With PBE+U, we obtain for CuFe₂F₆ (space group P4₂/mnm, tetragonal) a unit-cell parameter a of 4.726 Å and a unit cell dimension c of 9.985 Å.
With PBE+U, we obtain for LuEu₂Rh₃Si₈ (space group Immm, orthorhombic) a unit-cell parameter a of 4.184 Å, a unit-cell parameter b of 9.354 Å and a unit cell dimension c of 12.16 Å.